Computed values

When CsDyZnSe₃ (Cmcm) is calculated with r²SCAN+rVV10, the F_vib(50 K) is 21 meV atom⁻¹, the F_vib(100 K) is 15 meV atom⁻¹, the F_vib(200 K) is -12 meV atom⁻¹, the F_vib(298 K) is -51 meV atom⁻¹, the F_vib(600 K) is -213 meV atom⁻¹ and the F_vib(1000 K) is -488 meV atom⁻¹.